TaTiSi₂ [R-3m, no. 166]; PET-OMat-S (machine-learned potential); minimum optical phonon frequency ω_min at the Γ point (imaginary modes negative) 155.9 1/cm